Calculated properties

| Compound | Case | Functional | Remark | Result |
|---|---|---|---|---|
| amorphous In-Ga-Zn-O (In:Ga:Zn = 4:2:3) | O atom (bonded to 1 In, 1 Ga and 1 Zn at 1.83 to 2.18 Å), defect-free, quenched sample 3 | HSE06 on r²SCAN geometries | such values missed their lab check; a learned potential made the glass | quadrupole coupling C_Q of ¹⁷O 3.60 MHz |
| low-density non-crystalline InGaZnO₄ (mass density 5.24 g/cm³) | O atom (bonded to 1 In, 1 Ga and 1 Zn; 3.11 Å from the defect) at an O vacancy (charge 0; the missing O was bonded to 2 Ga and 2 Zn; nearest metals Ga at 1.5 Å, Ga at 1.6 Å, Zn at 2.5 Å, Zn at 3.3 Å and Zn at 3.6 Å) | LAK on r²SCAN geometries | such values missed their lab check; a learned potential made the glass | quadrupole coupling C_Q of ¹⁷O -5.27 MHz |
| amorphous In-Zn-O with In:Zn = 5:1 | O atom (bonded to 4 In at 2.15 to 2.34 Å), defect-free, quenched sample 2 | HSE06 on r²SCAN geometries | such values missed their lab check; a learned potential made the glass | quadrupole coupling C_Q of ¹⁷O 3.49 MHz |
| amorphous In-Ga-Zn-O (In:Ga:Zn = 3:2:1) | O atom (bonded to 2 In and 2 Ga; 3.61 Å from the defect) at interstitial H (charge +1; as a hydroxyl; nearest metals Zn at 2.4 Å, Ga at 2.5 Å, In at 2.6 Å, In at 2.9 Å and Ga at 3.0 Å) | HSE06 on r²SCAN geometries | such values missed their lab check; a learned potential made the glass | quadrupole coupling C_Q of ¹⁷O -2.80 MHz |
| amorphous In-Ga oxide (In:Ga = 1:1) | O atom (bonded to 3 In and 1 Ga; 2.59 Å from the defect) at interstitial H (charge -1; as a hydroxyl; nearest metals Ga at 2.3 Å, In at 2.5 Å, In at 2.7 Å, In at 2.7 Å and In at 2.9 Å) | DFT-r2SCAN | such values missed their lab check; a learned potential made the glass; metals trap two of the electrons, and in HSE06 such forms are almost never as stable as charge +1 | quadrupole coupling C_Q of ¹⁷O 4.67 MHz; field-gradient asymmetry η 0.41 |
| amorphous In-Ga-O with In:Ga = 1:5 | O atom (bonded to 1 In and 2 Ga; 2.69 Å from the defect) at interstitial H (charge +1; as a hydroxyl; nearest metals Ga at 2.4 Å, Ga at 2.5 Å, In at 2.5 Å, Ga at 2.8 Å and Ga at 2.9 Å) | HSE06 on r²SCAN geometries | such values missed their lab check; a learned potential made the glass | quadrupole coupling C_Q of ¹⁷O 5.00 MHz |
| amorphous In-Ga-O with In:Ga = 3:1 | O atom (bonded to 2 In and 1 Ga; 3.75 Å from the defect) at interstitial H (charge -1; as a hydroxyl; nearest metals In at 2.6 Å, Ga at 2.8 Å, Ga at 2.8 Å, In at 2.9 Å and Ga at 3.0 Å) | LAK on r²SCAN geometries | such values missed their lab check; a learned potential made the glass; it may ionize in a larger cell; metals trap two of the electrons, and in HSE06 such forms are almost never as stable as charge +1 | quadrupole coupling C_Q of ¹⁷O 4.71 MHz |
| amorphous In-Ga-Zn oxide (In:Ga:Zn = 1:4:1) | O atom (bonded to 1 In and 2 Ga; 3.35 Å from the defect) at an O vacancy (charge +2; the missing O was bonded to 1 In and 2 Ga; nearest metals Ga at 2.4 Å, In at 2.5 Å, Ga at 2.9 Å, Ga at 2.9 Å and Ga at 3.3 Å) | DFT-r2SCAN | such values missed their lab check; a learned potential made the glass | quadrupole coupling C_Q of ¹⁷O 5.21 MHz; field-gradient asymmetry η 0.36 |
| amorphous In-Ga-Zn-O (In:Ga:Zn = 5:1:3) | O atom (bonded to 1 In, 1 Ga and 2 Zn at 1.80 to 2.22 Å), defect-free, quenched sample 2 | r²SCAN with semicore states | such values missed their lab check; a learned potential made the glass | quadrupole coupling C_Q of ¹⁷O -2.49 MHz |
| amorphous In₂O₃ (a-In₂O₃) | O atom (bonded to 3 In; 3.97 Å from the defect) at interstitial H (charge -1; as a hydroxyl; nearest metals In at 2.3 Å, In at 2.6 Å, In at 2.7 Å, In at 2.8 Å and In at 3.0 Å) | DFT-r2SCAN | such values missed their lab check; a learned potential made the glass; it may ionize in a larger cell; metals trap two of the electrons, and in HSE06 such forms are almost never as stable as charge +1; includes a lasting rearrangement of the glass | quadrupole coupling C_Q of ¹⁷O 4.41 MHz; field-gradient asymmetry η 0.54 |
| amorphous In-Ga-Zn-O (In:Ga:Zn = 1:1:2) | O atom (bonded to 2 In and 2 Zn at 2.00 to 2.26 Å), defect-free, quenched sample 4 | LAK on r²SCAN geometries | such values missed their lab check; a learned potential made the glass | quadrupole coupling C_Q of ¹⁷O 3.93 MHz |
| amorphous In-Ga-Zn-O (In:Ga:Zn = 4:1:1) | O atom (bonded to 3 In and 1 Zn; to 2 In and 1 Zn without the defect; 3.71 Å from the defect) at an O vacancy holding one H (charge -1; as H on metal; the missing O was bonded to 2 In, 1 Ga and 1 Zn; nearest metals Zn at 1.8 Å, In at 1.8 Å, Zn at 2.5 Å, In at 2.7 Å and In at 3.5 Å) | HSE06 on r²SCAN geometries | such values missed their lab check; a learned potential made the glass; it may ionize in a larger cell; metals trap two of the electrons, and in HSE06 such forms are almost never as stable as charge +1 | quadrupole coupling C_Q of ¹⁷O -3.28 MHz |